Computed values

| formula | method | enthalpy of formation [eV/atom] | lab value |
|---|---|---|---|
| FeB-type HfSi | PBEsol | -0.90 | formation enthalpy -142.26 kJ/mol |